Simulation summary

solid Gd(C9H15O2)3(phen) (C9H15O2 has SMILES CC(C)C(=O)C=C([O-])C(C)C), molecular crystal, P21/c symmetry, primitive-cell Z = 4, hypothetical structure with the Dy analogue as template; rev-vdW-DF2; d_avg(Gd–O) 2.339 Å; d_avg(Gd–N) 2.581 Å; shortest intermolecular C···H distance 2.63 Å; shortest intermolecular H···H distance 2.11 Å; shortest intermolecular O···H distance 2.43 Å
solid Gd(bipy)(C6H9O2)3 (C6H9O2 has SMILES CCC(=O)C=C(C)[O-]), molecular crystal, P21/c symmetry, primitive-cell Z = 4, hypothetical structure with the Er analogue as template; rev-vdW-DF2; d_avg(Gd–O) 2.350 Å; d_avg(Gd–N) 2.588 Å; shortest intermolecular O···H distance 2.28 Å; shortest intermolecular C···H distance 2.63 Å; shortest intermolecular C···C distance 3.25 Å